DFT results

InGaAs2, recoiling As atom, CuAu-ordered zinc blende structure, bonded to 2 Ga and 2 In, 144-atom cell at 0 K, kicked about 3° off [-1-1-1], 2° from pointing at a bonded neighbour, on a line that passes 0.1 Å from the In atom 2.6 Å ahead, one trajectory after a recoil of 11.9 eV | r2SCAN molecular dynamics | PKA displacement at t = 62.01 fs: 0.28 Å | PKA displacement at t = 91.34 fs: 0.34 Å | PKA displacement at t = 134.36 fs: 0.85 Å | PKA displacement at t = 201.86 fs: 1.22 Å | PKA displacement at t = 306.86 fs: 0.59 Å | PKA displacement at t = 451.32 fs: 1.02 Å
reaction IrCp(CO)2* → Ir(CO)2* + (Cp)* on Ir(111) precovered with 3.7 NH per nm², 1.61 nm² cell | harmonic transition-state theory on optB88-vdW//rev-vdW-DF2 (remark: the same calculation in rev-vdW-DF2 missed its lab check on clean surfaces' barriers; the layer has a lower arrangement that the search missed; the search may have missed a lower arrangement of the layer; may be too fast, as any rise to the separated fragments isn't counted) | log10 of the reactive sticking coefficient at 300 °C, neglecting site blocking by the layer: 0.0
amorphous WO3, reaction W-O + NH3 → W-NH2 + H-O of one molecule with one W-O bond, at one 1.94 Å bond picked for a low transition state, with the attacked W bonded to 5 O, and the leaving O to 2 W at an angle of 105° to the bond | r2SCAN on r2SCAN+rVV10 geometries (remark: barely checked against measurements; a learned potential made the glass; other bonds change too; its cells are open ones, with large voids; probably about 0.2 eV too low, to judge by coupled cluster on molecules; the search is unsure in glasses with a metal; counted from a lower form of the glass) | transition state energy E_TS (referenced to the free gas and pristine glass): -0.48 eV
V_C close to the interface between nitrided SiO2 and the polar faces of 4H-SiC, 3.8 Å into the 4H-SiC from interface 1, the Si face, (0001), of 4H-SiC against nitrided SiO2, at a site bonded to 4 Si | DFT-HSE06 (remark: one site in one model) | net spin moment, q = -1: 1 Bohr magnetons | R_min(Si-Si) across the vacancy (charge -1): 2.63 Å | maximum Hirshfeld spin moment on a single atom (Si), charge state -1: 0.25 Bohr magnetons
SiO2 on (1-100) GaN, O atom (bonded to 1 Si at 1.65 Å and 2 Ga at 1.91 to 2.19 Å; 4.8 Å from the defect's centre; 0.8 Å into the amorphous SiO2 from the interface) at an N vacancy (charge +3; 3.4 Å into the GaN from the interface) in a stack | PBEsol ΔSCF on HSE06 geometries (remark: atoms' shifts narrowly missed their lab check; one small model of the interface; not converged with the cell's size) | O 1s XPS peak shift toward higher binding energy from the average position inside the amorphous SiO2 before the defect is introduced: 0.56 eV | O 1s initial-state shift with respect to the average binding energy in the interior of the amorphous SiO2 without the defect: 2.07 eV
amorphous gallium zinc oxide with an atomic Ga:Zn ratio of 2:1, Ga atom (bonded to 4 O; 3.34 Å from the defect) at an O vacancy holding two H (charge 0; as two H on metals; the missing O was bonded to 2 Ga and 2 Zn; nearest metals Zn at 1.7 Å, Ga at 2.0 Å, Ga at 2.2 Å, Zn at 2.4 Å and Zn at 3.5 Å) | DFT-r2SCAN (remark: such values missed their lab check; a learned potential made the glass) | ⁷¹Ga QCC (C_Q): 25.0 MHz | electric-field-gradient (EFG) asymmetry η: 0.11
CoCl2(10-14) with one added CoCl2 unit, reaction Co(CH3CN)2* + 2 Cl* → CoCl2(CH3CN)2(g) at the added Co atom (originally bonded to 4 Cl), 1.49 nm² cell | ωB97M-V//r2SCAN+rVV10 (remark: not checked against measurements) | etch product desorption energy: 2.21 eV
Zn and Hf co-doped wurtzite AlN (8.33% and 8.33% of cation sites, respectively), (0001) film at -1% biaxial strain, one quasi-random Al40Zn4Hf4N48 cell, uniform polarization reversal through the layered hexagonal structure | r2SCAN+rVV10 (remark: not checked against measurements) | ferroelectric switching barrier: 430.8 meV per formula unit | E_reversed − E_initial (dopants fixed in place): 3.3 meV per formula unit | P_s along c (ΔP/2): 131.0 μC cm⁻²
amorphous InGaZnO_x (In/Ga/Zn molar ratio 3/1/1), O atom (of a hydroxyl; neighbours In at 2.17 Å (which has 5 O), In at 2.37 Å (6 O), In at 2.55 Å (6 O); H at 0.993 Å; 0.99 Å from the defect) at interstitial H (charge +1; as a hydroxyl; nearest metals In at 2.4 Å, Zn at 2.6 Å, In at 2.6 Å, In at 2.9 Å and Ga at 3.0 Å) | r2SCAN ΔSCF (remark: a learned potential made the glass; without the cell's charged background, about 0.2 eV higher per unit of positive charge) | oxygen 1s core-level binding energy minus its mean value in the film without defects: 1.24 eV
amorphous SiO2 of ordinary density, built by bond switching, one HF molecule, at one cell's bottleneck, in a ring of 7 Si and 7 O atoms, centred 2.41 Å from the nearest atom of the undisturbed glass, closest contact H to O 1.66 Å | PBE0-D3(BJ) on r2SCAN+rVV10 geometries (remark: not checked against measurements; the glass is a bond-switching model) | percolation barrier for permeation through the glass, measured from the free gas: -0.08 eV | E_TS − E_min for diffusion (TS: highest point of the easiest path through the glass, min: lowest-energy site): 0.34 eV
Ti5Si3 (space group P63/mcm), Mn5Si3-type structure, in shear on (01-10) along [2-1-10], other stresses relaxed | DFT-PBEsol (remark: not checked against measurements) | engineering shear strain γ_m corresponding to the stress maximum: 28 %
O vacancy near the interface of SiO2 on Si3N4 (model 2), 4.2 Å into the amorphous SiO2 from interface 1, at a site bonded to 2 Si | DFT-r2SCAN (remark: one site in one model; a metastable level in HSE06; the same calculation in HSE06 missed its lab check) | (+2/+1) charge transition level above the VBM of amorphous Si3N4: 0.51 eV
solid Mo(C11H19N2)2(NtBu)Cl2 (C11H19N2 has SMILES CC(C)(C)c1cc(C(C)(C)C)[n-]n1), molecular crystal, space group P21/c, 4 formula units per primitive cell, an ordered model of a disordered crystal | rev-vdW-DF2 (remark: this method missed its lab check on differences between like compounds; this functional's sublimation energies depend on the pseudopotentials) | sublimation energy excluding zero-point and thermal contributions: 168.1 kJ/mol | ΔH_sub(298 K) estimated as ΔE_static − 2RT: 163.1 kJ/mol | rigid-molecule static sublimation energy (in-crystal molecular geometry): 179.3 kJ/mol | monomer relaxation energy E(optimized) − E(crystal geometry): -11.2 kJ/mol
the reaction RuF5* → RuF4* + F* on Ru/Si-terminated CsCl-type RuSi(110) precovered with 3.1 N(CH3)2 per nm², 0.97 nm² cell | harmonic transition-state theory on RPBE//rev-vdW-DF2 (remark: the saddle has no imaginary mode on a rigid slab; may be too fast, as any rise to the separated fragments isn't counted) | log10 of the reactive sticking coefficient at 300 °C, neglecting site blocking by the layer: 0.0
TiSi2 (space group Cmcm, #63), suspended (001)-oriented film, 1.07 nm in thickness,, 6 atomic layers | DFT-r2SCAN | relaxed interlayer distance between layers 1 and 2 from the top: 1.753 Å | relaxed interlayer distance between layers 2 and 3 from the top: 1.814 Å | relaxed interlayer distance between layers 3 and 4 from the top: 1.781 Å
amorphous In-Zn oxide (In:Zn = 2:1), O atom (bonded to 2 In and 2 Zn at 1.94 to 2.17 Å), defect-free, quenched sample 8 | LAK on r2SCAN geometries (remark: such values missed their lab check; a learned potential made the glass) | NQCC C_Q for ¹⁷O: 2.05 MHz